At the ωB97X-D3(BJ) level, gaseous W(O)Et4 (name: tetraethyloxotungsten) shows a Hirshfeld charge on W of 0.66 e, a Hirshfeld charge on O of -0.32 e, a least positive Hirshfeld charge on one ethyl ligand of -0.11 e and a most positive Hirshfeld charge on one ethyl ligand of -0.07 e.

At the rev-vdW-DF2 level, SiH3SiH2 adsorbed on Si-terminated TaSi2(10-12) precovered with 15.7 F per nm² (1.53 nm² cell) (remark: the surface itself rearranges; the layer rearranges into a lower form than its reference; an adsorbed state may be short-lived; the layer has a lower arrangement that the search missed; the search may have missed a lower arrangement of the layer; may include a further rebuilding of the surface) shows a net QTAIM charge on the adsorbate of 0.38 e, an adsorption-induced work function change of -0.38 eV and a highest harmonic vibrational frequency of the adsorbate of 2198 cm⁻¹.